Computed values

crystal  symmetry  case  theory  remark  resistivity ρ at 300 K [μΩ·cm]
Nb2Al3  Fdd2  -  PBEsol  -  63.8
Cu2PdZn4  I4/mmm  -  r2SCAN  -  12.0
CaCuO2  P4/mmm  ε_biax = -0.8% in the (110) plane  r2SCAN  -  6.1
BaZn  Cmcm  -  PBEsol  -  87.3
Ir3Mg  Cmmm  constrained to the Ir3Zn lattice  PBEsol  -  12.3
BaPt2Zn4  I4/mmm  -  r2SCAN  -  29.5
SrCuGa2Sn  Imm2  -  PBEsol  -  17.1
CaLiAuAl  Cmc21  constrained to the CaMgAuAl lattice  PBEsol  -  28.0
Nb6WZn  I4/mmm  -  r2SCAN  -  49.5
TiTa  P21/m  -  PBEsol  doubtful  58.6
Nb2AuC  R-3m  -  r2SCAN  -  29.3
W2TaMo3  Cmm2  on the lattice of Ti2TaMo3  r2SCAN  -  6.4